When In for Si in plane 3 (site 1, with 4 Si as neighbours) at a contact of amorphous Ti0.50Si0.50 on Si, sample 11 is calculated with PET-MAD (a learned potential, unrelaxed), the segregation energy with respect to a bulk site is -0.0479 eV.
We ran HSE06 (VASP, unrelaxed) on the B dopant occupying Si site 3 in plane 1 of an amorphous Co₀.₅₀Si₀.₅₀ contact to Si (3 Co and 2 Si nearest neighbors, sample 4) and found that its segregation energy with respect to a bulk site is -0.708 eV and its ΦBn shift is 0.277 eV.
We ran the mean of r2SCAN and BEEF-vdW on O2 on Ru(0001), with oxygen at 1/4 ML and found that its activation barrier for dissociation of O₂ is 0.00 eV, its dissociative chemisorption energy ΔE_diss of O₂ is -4.30 eV and its surface work function φ prior to O₂ adsorption is 5.36 eV.
We ran DFT (r2SCAN) on a Σ9(114) coincidence-site-lattice boundary in tungsten hosting nitrogen in interstitial cavity no. 1 and found that its energy of segregation per defect is -2.32 eV, its GB energy is 0.867 J/m^2 and its GB expansion eGB is 0.403 Å.
We ran DFT (r2SCAN) on the Mo Σ9(114) GB (model 2) with an interstitial S atom at position 2 and found that its GB expansion eGB is 0.710 Å and its GB resistance-area product (RA) is 1.290 fΩ m².
We ran DFT (r2SCAN) on the O-segregated Σ5(310) boundary in W (interstitial position 1) and found that its energy of segregation per defect is -3.58 eV, its GB energy is -1.22 J/m^2, its GB expansion eGB is 0.582 Å and its GB resistance-area product (RA) is 2.319 fΩ m².
When the B dopant occupying Si site 2 in plane 2 of an amorphous Ti₀.₅₀Si₀.₅₀ contact to Si (1 Ti and 3 Si nearest neighbors, sample 16) is calculated with HSE06 with spin–orbit coupling, the segregation energy with respect to a bulk site is -0.724 eV and the ΦBn shift is 0.117 eV.
We ran r2SCAN (VASP, unrelaxed) on Ga-doped a-Ti₀.₃₃(Si,Ge)0.67/Si₀.₅Ge₀.₅ contact sample 3 (dopant on Si site 1, plane 4, coordination: 2 Ge + 2 Si) and found that its segregation energy with respect to a bulk site is 0.0994 eV and its ΦBn shift is 0.916 eV.
We ran DFT (r2SCAN) on the Se-on-Si substitution with 5 Ti and 3 Si neighbours in the film of the a-Ti₀.₅₀Si₀.₅₀-on-Si contact (site 12, sample 24) and found that its added volume ΔV from the dopant is 7.60 Å3, its residual energy following removal of the dopant impurity is 0.00074 eV and its unsigned residual change in volume following dopant removal is 0.054 Å3.